First-principles data

Crystal; System; Method; Remark; Result
InGaZnO₄:Sn (R3m, 25% substitution on the In site, [Sn] = 3.1×10²¹ cm⁻³); crystal with Ga and Zn in separate layers, periodic array of neutral dopants, at the undoped r2SCAN lattice, no spin-orbit coupling; LAK on r2SCAN geometries; not checked against measurements; "Fermi level relative to the conduction band minimum in the rigid-band model of the undoped host with the same number of electrons 1.952 eV; g(EF) of the undoped host in the rigid-band model at equal electron concentration 3.4e+21 per eV per cm³"
Si₃Ge in the P-4m2 structure with 2.08% substitution of Ge by Sb (2.5×10²⁰ cm⁻³); ordered alloy, periodic array of neutral dopants, at the undoped r2SCAN lattice, no spin-orbit coupling; TASK on r2SCAN geometries; "not checked against measurements; the sampled k-points may miss some valleys"; electron Fermi energy (EF − Ec) with the donors replaced by host atoms and their electrons compensated by jellium 0.299 eV
4H polytype of SiC (P6₃mc) with arsenic substituted for 2.08% of its silicon atoms (1.0×10²¹ dopants per cm³); periodic array of neutral dopants, site beside 4 C (quasi-cubic), at the undoped r2SCAN lattice, site symmetry 3m, no spin-orbit coupling; HSE06 on r2SCAN geometries; "not checked against measurements; another form is close in energy, and other methods may prefer it"; "Fermi level relative to the conduction band minimum in the rigid-band model of the undoped host with the same number of electrons 0.329 eV; g(EF) of the undoped host in the rigid-band model at equal electron concentration 6.5e+21 per eV per cm³"
GaN (space group P63mc) with 1.39% Sn occupancy of the Ga sites (6.1×10²⁰ Sn atoms per cm³); periodic array of neutral dopants, at the undoped r2SCAN lattice, no spin-orbit coupling; TASK on r2SCAN geometries; not checked against measurements; "Fermi level relative to the conduction band minimum in the rigid-band model of the undoped host with the same number of electrons 0.943 eV; g(EF) of the undoped host in the rigid-band model at equal electron concentration 1.3e+21 per eV per cm³"
4H polytype of SiC (P6₃mc) in which nitrogen occupies 1.56% of the carbon sites (7.6×10²⁰ dopants per cm³); periodic array of neutral dopants, site beside 4 Si (quasi-cubic), at the undoped r2SCAN lattice, site symmetry 3m, no spin-orbit coupling; r²SCAN; "not checked against measurements; another form is close in energy, and other methods may prefer it; the Fermi level is uncertain"; Fermi level relative to the conduction band minimum 0.290 eV
InGaZnO₄:Hf (R3m, 11.1% substitution on the Ga site, [Hf] = 1.4×10²¹ cm⁻³); crystal with Ga and Zn in separate layers, periodic array of neutral dopants, at the undoped r2SCAN lattice, no spin-orbit coupling; TASK on r2SCAN geometries; not checked against measurements; Fermi level relative to the conduction band minimum 1.222 eV
GaAs (F-43m) with 6.25% of the As atoms replaced by S (1.4×10²¹ cm⁻³); periodic array of neutral dopants, at the undoped r2SCAN lattice, no spin-orbit coupling; r²SCAN; not checked against measurements; "Fermi level relative to the conduction band minimum in the rigid-band model of the undoped host with the same number of electrons 0.879 eV; g(EF) of the undoped host in the rigid-band model at equal electron concentration 7.6e+21 per eV per cm³"
GaN (P63mc) with S on 2.08% of the N sites (9.2×10²⁰ cm⁻³); periodic array of neutral dopants, at the undoped r2SCAN lattice, no spin-orbit coupling; TASK on r2SCAN geometries; not checked against measurements; "Fermi level relative to the conduction band minimum in the rigid-band model of the undoped host with the same number of electrons 1.155 eV; g(EF) of the undoped host in the rigid-band model at equal electron concentration 1.6e+21 per eV per cm³"
3C-SiC (space group F-43m) doped with 1.5×10²¹ cm⁻³ As occupying 3.12% of the Si sites; periodic array of neutral dopants, at the undoped r2SCAN lattice, no spin-orbit coupling; TASK on r2SCAN geometries; not checked against measurements; electron Fermi energy (EF − Ec) with the donors replaced by host atoms and their electrons compensated by jellium 0.691 eV
R3m-structured InGaZnO₄ with 7.7×10²⁰ H atoms per cubic centimeter in place of 1.56% of its O atoms; crystal with Ga and Zn in separate layers, periodic array of neutral dopants, site beside 1 Ga and 3 Zn, at the undoped r2SCAN lattice, no spin-orbit coupling; r²SCAN; not checked against measurements; electron Fermi energy (EF − Ec) with the donors replaced by host atoms and their electrons compensated by jellium 1.003 eV
3C-SiC (space group F-43m) doped with 1.8×10²¹ cm⁻³ P occupying 3.7% of the Si sites; periodic array of neutral dopants, at the undoped r2SCAN lattice, no spin-orbit coupling; TASK on r2SCAN geometries; not checked against measurements; electron Fermi energy (EF − Ec) with the donors replaced by host atoms and their electrons compensated by jellium 0.766 eV
bulk Si (Fd-3m) containing As_Si defects at a site fraction of 0.781% (3.9×10²⁰ cm⁻³); periodic array of neutral dopants, at the undoped r2SCAN lattice, no spin-orbit coupling; r²SCAN; not checked against measurements; Fermi level relative to the conduction band minimum 0.156 eV
InGaZnO₄:Ta (R3m, 25% substitution on the Zn site, [Ta] = 3.1×10²¹ cm⁻³); crystal with Ga and Zn in separate layers, periodic array of neutral dopants, at the undoped r2SCAN lattice, site symmetry m, no spin-orbit coupling; LAK on r2SCAN geometries; "not checked against measurements; another form is close in energy, and other methods may prefer it"; "Fermi level relative to the conduction band minimum in the rigid-band model of the undoped host with the same number of electrons 2.663 eV; g(EF) of the undoped host in the rigid-band model at equal electron concentration 5.5e+21 per eV per cm³"
P42/mnm SnO₂ containing 8.6×10²⁰ Ta atoms/cm³ in place of 3.12% of the Sn atoms; periodic array of neutral dopants, at the undoped r2SCAN lattice, no spin-orbit coupling; TASK on r2SCAN geometries; "not checked against measurements; the Fermi level is uncertain"; Fermi level relative to the conduction band minimum 0.996 eV
F-43m SiGe containing 8.7×10²⁰ cm⁻³ of P_Si defects (3.7% of Si sites); ordered alloy, periodic array of neutral dopants, at the undoped r2SCAN lattice, no spin-orbit coupling; TASK on r2SCAN geometries; not checked against measurements; "Fermi level relative to the conduction band minimum in the rigid-band model of the undoped host with the same number of electrons 0.265 eV; g(EF) of the undoped host in the rigid-band model at equal electron concentration 5e+21 per eV per cm³"
4H polytype of SiC (P6₃mc) with nitrogen substituted for 2.78% of its carbon atoms (1.3×10²¹ dopants per cm³); periodic array of neutral dopants, site beside 4 Si (hexagonal), at the undoped r2SCAN lattice, site symmetry 3m, no spin-orbit coupling; LAK on r2SCAN geometries; "not checked against measurements; another form is close in energy, and other methods may prefer it"; "Fermi level relative to the conduction band minimum in the rigid-band model of the undoped host with the same number of electrons 0.370 eV; g(EF) of the undoped host in the rigid-band model at equal electron concentration 7.9e+21 per eV per cm³"